InAlAsBi (space group P3m1)
functional: optB88-vdW
remark: doubtful
shear modulus (Hill average): 20.62 GPa
Young's modulus (Hill average): 53.22 GPa
elastic constant C11: 71.42 GPa
elastic constant C12: 34.04 GPa
elastic constant C13: 19.89 GPa
elastic constant C33: 91.30 GPa

Al₂AsBi (space group P3m1, #156)
functional: LDA
shear modulus (Hill average): 27.25 GPa
Young's modulus (Hill average): 70.41 GPa
elastic constant C11: 95.05 GPa
elastic constant C12: 42.46 GPa
elastic constant C13: 29.00 GPa
elastic constant C33: 116.4 GPa

HfSn₅N₈ (space group F4̄3m, #216)
functional: PET-OMAD-S (machine-learned potential)
shear modulus (Hill average): 102.6 GPa
Young's modulus (Hill average): 259.5 GPa
elastic constant C11: 287.0 GPa
elastic constant C12: 132.4 GPa
elastic constant C44: 124.0 GPa

glaserite-type K₃NaSe₂O₈ (space group P3̄m1, #164)
functional: PBEsol
shear modulus (Hill average): 17.65 GPa
Young's modulus (Hill average): 44.38 GPa
elastic constant C11: 55.87 GPa
elastic constant C12: 21.09 GPa
elastic constant C13: 12.64 GPa

In₅P₄As (space group Imm2, #44)
functional: GFN1-xTB (tight binding)
shear modulus (Hill average): 23.24 GPa
Young's modulus (Hill average): 62.26 GPa

In3GaTe2Se2 (space group P3m1)
functional: PET-OMAD-S+D3(BJ) (machine-learned potential)
shear modulus (Hill average): 15.74 GPa
Young's modulus (Hill average): 40.71 GPa
elastic constant C11: 62.54 GPa
elastic constant C12: 23.33 GPa
elastic constant C13: 17.18 GPa
elastic constant C33: 56.17 GPa

Hf₃N₄ (space group Fd3̄m, #227)
functional: PBEsol
shear modulus (Hill average): 96.33 GPa
Young's modulus (Hill average): 254.1 GPa
elastic constant C12: 185.7 GPa
elastic constant C44: 116.2 GPa

ScSi₂TaO₈ (space group I4̄m2, #119)
functional: SevenNet-l3i5 (machine-learned potential)
shear modulus (Hill average): 99.92 GPa
Young's modulus (Hill average): 261.8 GPa
elastic constant C11: 402.2 GPa
elastic constant C12: 98.60 GPa
elastic constant C13: 153.4 GPa
elastic constant C33: 472.6 GPa